Computed values

| compound | system | theory | remark | Zr 3d5/2 binding energy shift relative to the substrate peak [eV] | initial-state component of the Zr 3d5/2 binding energy shift with respect to the substrate line [eV] | Zr 3d5/2 XPS shift due to final-state effects, measured from the substrate's own peak [eV] |
|---|---|---|---|---|---|---|
| clean m-ZrO2(-111) | surface Zr atom (bonded to 5 O, and to Cl of the adsorbate; 0.8 Å below the adsorbate-free surface's top heavy atom) beside the adsorbed product of the step TiCl3* → TiCl2* + Cl* (earlier: TiCl4 dissociates at its bond to Cl), coverage 0.75 × 10¹⁴ cm⁻² | r²SCAN ΔSCF on r²SCAN+rVV10 geometries | its lab check passed, but had no case like this; the product may have lower forms; less sure for a transition metal in a compound | 0.04 | -0.11 | 0.15 |